DFT results

ottemannite (Sn2S3) (space group Pnma, no. 62) (uniaxial strain ε = +1.5% along [010]) was studied in PET-MAD-S 1.6 (machine-learned potential), where its lowest ω_opt(Γ) (< 0 if imaginary) equals 29.75 cm⁻¹.